Simulation summary

We ran HSE06 hybrid DFT on V_O + H near the interface of a-HfO2 on a-In2O3 (distance from interface 1 into the amorphous In2O3: 0.6 Å) (remark: one site in one model; includes a wider rearrangement of the stack; a lower structure may be missing; the passivant doesn't stay bonded at the defect; its depth differs with its charge; not checked against measurements) and found that its E_bind (> 0 if bound) relative to interstitial H 4.9 Å into amorphous In2O3, EF at VBM (a-In2O3) is -0.45 eV, its H binding energy relative to interstitial H 4.9 Å into a-In2O3, positive if bound, EF at midgap of a-In2O3 is -0.45 eV and its binding energy relative to interstitial H 4.9 Å into amorphous In2O3, bound positive, Fermi level at the amorphous In2O3 conduction band edge is -0.45 eV.